Simulation summary

Task: estimate the r²SCAN+rVV10 result for the etch step (*Si)GeH2(OH) + H2O(g) → *SiH + GeH2(OH)2(g) (H2O breaking the last Ge-Si back bond) on Si(111):H (1 H per top Si) (A_cell = 1.15 nm²) (remark: the reference surface relaxed to a lower form).
Answer: Ge-O distance at the transition state (a bond that the reaction forms) 1.99 Å, Si-H distance at the transition state (a bond that the reaction forms) 2.13 Å, scissile O–H bond length in the transition structure 1.05 Å and scissile Ge–Si bond length in the transition structure 3.11 Å

Q: What does r²SCAN+rVV10 give for the etch step (*Ge)3GeH + H2O(g) + H2O(g) → (*Ge)3Ge(OH) + H2(g) + H2O(g) (H2O replacing H, with a second H2O as the proton's relay) on Ge(111):H (1 H per top Ge) (A_cell = 1.25 nm²)?
A: The Ge-O distance at the transition state (a bond that the reaction forms) is 1.96 Å, the O-H distance at the transition state (a bond that the reaction forms) is 1.13 Å, the H-H distance at the transition state (a bond that the reaction forms) is 1.08 Å, the O-H distance at the transition state (a bond that the reaction breaks, shorter of two) is 1.17 Å, the O-H distance at the transition state (a bond that the reaction breaks, longer of two) is 1.30 Å and the scissile Ge–H bond length in the transition structure is 1.83 Å.